rev-vdW-DF2 run on BH2N(C(CH3)(NCH3))(CH3) adsorbed on Ru(0001) finished: r_max(N–C), adsorbate-internal bonds = 1.48 Å, C-C bond length of the adsorbed species = 1.51 Å